ZnIn$_2$Bi [R3m] / r2SCAN+rVV10 / closest Zn–In contact distance 2.82 Å / closest Zn–Bi contact distance 2.99 Å
BaPd$_3$Sn [Imma] / DFT (r2SCAN) / DOS at E$_F$ 0.43 per eV per atom
Ba3GdIrO6 [R-3c] / DFT (r2SCAN) / ΔE to next VB (same spin) 0.00 eV
SrAgGa3 [I4mm] / DFT (r2SCAN) / interband ε$_2$ at 0.5 eV 29 / interband ε$_2$ at 0.75 eV 16 / interband ε$_2$ at 1 eV 16 / interband ε$_2$ at 1.25 eV 26 / interband ε$_2$ at 1.5 eV 42 / interband ε$_2$ at 2 eV 12
Gd$_7$RuI$_{12}$ [R$\bar{3}$] / r2SCAN+rVV10 / electron eff. mass (ab plane) 32 m_0 / effective mass of electrons along the crystallographic c axis 26 m_0
La$_4$Mn$_3$Sb$_8$ [I$\bar{4}$2m], Sb-121 Mossbauer data / r2SCAN+rVV10 / average isomer shift relative to InSb 0.22 mm/s
LaIr$_6$Sn$_4$ [P$\bar{6}$m2] / DFT (r2SCAN) / bulk resistivity times mean free path along the axis where the product is largest 32.7 ×10⁻¹⁶ Ω m²
CaYGa$_3$O$_7$ [Cmm2] / DFT (r2SCAN) / electron effective mass m$_e$* along the a direction 0.41 m_0 / m$_e$* along b 0.41 m_0 / effective mass of electrons along the crystallographic c axis 0.43 m_0
Rh2Zn11 [I-43m] / DFT (r2SCAN) / small-sphere absorption in water over the 400–700 nm range 11 μm²/μm³ / small-sphere absorption in water over the 700–1350 nm range 5.3 μm²/μm³
Mg$_2$NiZn$_2$ [Ibam] / DFT (r2SCAN) / small-sphere absorption in water over the 400–700 nm range 12 μm²/μm³ / small-sphere absorption in water over the 700–1350 nm range 2.6 μm²/μm³
Y$_5$Rh$_2$In$_4$ [Pbam] / DFT (r2SCAN) / elastic constant C$_{11}$ 119 GPa / elastic constant C$_{12}$ 43.8 GPa / elastic constant C$_{13}$ 56.6 GPa / elastic constant C$_{22}$ 133 GPa / elastic constant C$_{23}$ 51.9 GPa / elastic constant C$_{33}$ 109 GPa
AgNO3 [P21212] / hybrid DFT (HSE06) / calculated direct gap E$_g$^dir 3.86 eV / calculated energy gap including spin-orbit interaction 3.84 eV